{"compound": "VMo7Ge6Si10", "space_group": "Pmma", "method": "r2SCAN", "shear modulus of elasticity [GPa]": 170, "elastic modulus (E) [GPa]": 395}
{"compound": "SnSi15", "space_group": "F-43m", "method": "r2SCAN", "enthalpy of formation [eV/atom]": 0.05}
{"compound": "Tl2OsO5", "space_group": "P21/c", "method": "r2SCAN", "E_hull (compound itself excluded from the hull) [meV per atom]": 38}
{"compound": "HgZnGa3As3Se2", "space_group": "Cm", "method": "r2SCAN", "shear modulus of elasticity [GPa]": 34, "elastic modulus (E) [GPa]": 87}